Computed values

[r2SCAN+rVV10] a single B adatom on Ir(100): shortest adatom–Ir bond length at the saddle point of the hop with the lowest activation energy = 1.93 Å, height above the topmost atom of the clean surface at the saddle point of the lowest-barrier hop = 1.35 Å, Bader partial charge at the lowest-barrier hop's transition state = 0.57 e, unsigned Hirshfeld spin moment of the adatom in the transition state for the easiest hop = 0.00 μB